DFT results

According to r²SCAN, Zn/Si co-substituted wurtzite AlN with cation-site fractions of 16.7% Zn and 16.7% Si ((0001) thin film under -2% biaxial strain, one quasirandom Al32Zn8Si8N48 supercell) (remark: not checked against measurements) has an open-circuit LA velocity along c, v_L^D of 10.69 km/s. According to PBEsol, wurtzite Al0.75Sc0.25N with Hf on 8.33% of the cation sites and C on 8.33% of the anion sites (fully relaxed Al32Sc12Hf4C4N44 supercell, one special quasi-random structure) has an open-circuit LA velocity along c, v_L^D of 7.83 km/s. According to r2SCAN+rVV10, w-GaN:Sc with Sc at 50% of cation sites, located in every other (0001) cation plane (no applied stress or strain, modeled with a Ga24Sc24N48 cell) (remark: not checked against measurements) has an open-circuit LA velocity along c, v_L^D of 7.03 km/s. At the r²SCAN level, wurtzite GaN with Ge on 6.25% of the cation sites and compensating vacancies on 2.08% of the cation sites (stress-free, one quasi-random Ga44Ge3N48 cell) (remark: not checked against measurements) shows an open-circuit LA velocity along c, v_L^D of 8.03 km/s. At the LDA level, Ca/Ti co-substituted wurtzite AlN with cation-site fractions of 8.33% Ca and 8.33% Ti ((0001) thin film under 0% biaxial strain, one quasirandom Al40Ca4Ti4N48 supercell) (remark: not checked against measurements) shows an open-circuit LA velocity along c, v_L^D of 9.67 km/s. At the LDA level, Mg/Hf co-substituted wurtzite Al0.67Sc0.33N with cation-site fractions of 2.08% Mg and 2.08% Hf (fully relaxed Al30Sc16HfMgN48 supercell, one special quasi-random structure) shows an open-circuit LA velocity along c, v_L^D of 8.18 km/s. According to LDA, wurtzite Al0.67Sc0.33N with 8.33% Y on the cation sublattice ((0001) thin film under -2% biaxial strain, one quasirandom Al28Sc16Y4N48 supercell) (remark: not checked against measurements) has an open-circuit LA velocity along c, v_L^D of 8.40 km/s. At the LDA level, Ca/Ti co-substituted wurtzite GaN with cation-site fractions of 4.17% Ca and 4.17% Ti (fully relaxed Ga44Ca2Ti2N48 supercell, one special quasi-random structure) (remark: not checked against measurements) shows an open-circuit LA velocity along c, v_L^D of 7.81 km/s.